rev-vdW-DF2//r2SCAN+rVV10 run on S-covered Al(111) at a coverage of 4.8 S atoms/nm², starting from the clean surface, 0.83 nm² cell (remark: r2SCAN+rVV10 missed its lab check on level shifts) finished: E_vac − EF = 4.81 eV, change in surface work function compared with the surface before modification = 0.57 eV
rev-vdW-DF2 run on adsorbed NH₃ layer on N-terminated ε-phase TaN(101̄1), 1.12 nm² cell (remark: the program warned about an electronic state) finished: work function at a coverage of 7.1 per nm² = 2.20 eV, mean Bader charge per adsorbate at 7.1 per nm² = -0.08 e
r2SCAN+rVV10 run on one Li atom on free-standing graphene with a V1 defect (single C vacancy), where it lands, in a periodic sheet of 71 atoms finished: work function of the atom-bearing side = 3.69 eV
r2SCAN+rVV10 run on one cesium atom on free-standing graphene with a double vacancy whose 4 edge atoms are replaced by nitrogen, where it lands, in a periodic sheet of 70 atoms finished: work function of the atom-bearing side = 3.20 eV